PBEsol gives Ba1 Bi2 O6 in P-31m, No. 162 a bulk modulus of 75 GPa.

MACE-MPA-0 (machine-learned potential) predicts that Ag2 In1 O4 Ti1 in C2/m, No. 12 (remark: not the ground state) has a bulk modulus of 101 GPa.